When monoclinic SrAg$_{6}$Zn$_{6}$ (space group C2/m) is calculated with rev-vdW-DF2, the electronic density of states near the Fermi level (within about 0.4 eV) is 0.328 states/eV per atom. We ran r2SCAN on RhMn3Te8 (space group R-3m) and found that its electronic density of states near the Fermi level (within about 0.4 eV) is 0.395 states/eV per atom, its spin polarisation of the electronic states near the Fermi level is 40.71 % and its highest spin moment of any atom is 3.616 μ_B. When TiTaW14 (space group Cmmm) is calculated with r2SCAN, the electronic density of states near the Fermi level (within about 0.4 eV) is 0.385 states/eV per atom. We ran r2SCAN+rVV10 on Pd substituting for V in VCo3 (space group Pm-3m) (1 in 8) and found that its electronic density of states near the Fermi level (within about 0.4 eV) is 1.044 states/eV per atom. We ran HSE06 on As substituting for Si (site 2 of 4) in Ba2Mg3Si4 (space group P-1) (1 in 16) and found that its electronic density of states near the Fermi level (within about 0.4 eV) is 0.191 states/eV per atom. We ran r2SCAN on a fluorine atom occupying an oxygen lattice site (site 8 of 8) in orthorhombic HfNbTi$_{2}$O$_{8}$ (space group Pmm2) (1 out of 16) and found that its electronic density of states near the Fermi level (within about 0.4 eV) is 0.297 states/eV per atom. When triclinic CaSc$_{2}$Zr$_{3}$N$_{6}$ (space group P-1) is calculated with HISS, the electronic density of states near the Fermi level (within about 0.4 eV) is 0.168 states/eV per atom. We ran r2SCAN on cubic Rh$_{7}$Ga (space group Fm-3m) and found that its electronic density of states near the Fermi level (within about 0.4 eV) is 0.984 states/eV per atom. We ran rev-vdW-DF2 on a tantalum atom occupying a titanium lattice site in gamma-CuTi-type TiAg (1 out of 16) and found that its electronic density of states near the Fermi level (within about 0.4 eV) is 0.666 states/eV per atom. When a bismuth atom occupying a platinum lattice site in orthorhombic PtSi (space group Pnma) (1 out of 16) is calculated with MN12-L, the electronic density of states near the Fermi level (within about 0.4 eV) is 0.297 states/eV per atom. We ran HSE06 on a manganese atom occupying a magnesium lattice site (site 1 of 2) in monoclinic Mg$_{3}$Sc$_{4}$Se$_{8}$ (space group C2/m) (1 out of 6) and found that its electronic density of states near the Fermi level (within about 0.4 eV) is 0.245 states/eV per atom, its spin polarisation of the electronic states near the Fermi level is -0.81 %, its total magnetic moment per cell is 4.814 μ_B and its highest spin moment of any atom is 4.510 μ_B. When tetragonal Fe$_{2}$RhAu$_{5}$Al$_{4}$ (space group I4/mmm) is calculated with PBEsol, the electronic density of states near the Fermi level (within about 0.4 eV) is 0.545 states/eV per atom, the spin polarisation of the electronic states near the Fermi level is -44.39 % and the highest spin moment of any atom is 2.845 μ_B. When tetragonal NiCo$_{2}$S$_{4}$ (space group I4$_{1}$/amd) is calculated with PBEsol, the electronic density of states near the Fermi level (within about 0.4 eV) is 0.531 states/eV per atom. We ran rVV10 on an iodine atom occupying a selenium lattice site (site 3 of 5) in trigonal Hf$_{3}$Ti$_{2}$Se$_{10}$ (space group P-3m1) (1 out of 30) and found that its electronic density of states near the Fermi level (within about 0.4 eV) is 0.329 states/eV per atom. We ran LDA on HfNiAl5 (space group P4/mmm) and found that its electronic density of states near the Fermi level (within about 0.4 eV) is 0.384 states/eV per atom. When a vanadium atom occupying an iridium lattice site in rutile IrO$_{2}$ (1 out of 8) is calculated with LDA, the electronic density of states near the Fermi level (within about 0.4 eV) is 0.459 states/eV per atom, the spin polarisation of the electronic states near the Fermi level is 10.72 % and the highest spin moment of any atom is 0.784 μ_B.